α-cristobalite SiO2(101) with 4.9 single silanols per nm², reaction O-SiH(NMe2)2* + MeOH → O-SiH(NMe2)(OMe)* + HNMe2 (co-reactant's ligand exchange; following O-H* + SiH(NMe2)3 → O-SiH(NMe2)2* + HNMe2; the grafted Si is bonded to one O of the surface), 1.63 nm² cell; r2SCAN+rVV10 (remark: this method missed its lab check on barriers); E(TS) − E(adsorbed reactants) 0.80 eV; E(TS) − E(separated reactants) 0.00 eV; E(TS) − E(adsorbed products) 0.85 eV